First-principles data

formula & symmetry & system & theory & remark & work function [eV] \\
\hline
hexagonal CaZnSi(11$\bar{2}$0) surface & P6$_3$/mmc, no. 194 & 6.3 Å slab & r²SCAN+rVV10 & - & 4.13 \\
tetragonal NbRh$_2$Zn(1 0 0) surface & I4/mmm, no. 139 & 8.1 Å slab & r²SCAN+D3(BJ)-ATM & - & 4.50 \\
CoNi3 & R-3m & (10-10) surface, 4.9 Å film & hybrid DFT (HSE06) & doubtful: the cells may be in different spin or electronic states, so their differences needn't come from the stated change & 4.18 \\
Zr2NiP2 & P63/mmc & (10-10) surface, 13.0 Å film & r²SCAN+SOC & - & 3.72 \\
RuSbP & Pmn21 & (100) surface, 12.1 Å film & DFT (PBEsol) & - & 4.49 \\
monoclinic Zr$_2$Pt$_2$Ga(0 1 0) surface & C2/c, no. 15 & 8.4 Å slab & HSE12 & - & 3.65 \\
TiRuRhZn & F-43m & (110) surface, 8.5 Å film & DFT (r2SCAN) & - & 4.51 \\
tetragonal YTi$_2$Co$_2$(1 0 0) surface & I4/mmm, no. 139 & 4.1 Å slab & r²SCAN+rVV10 & - & 2.81 \\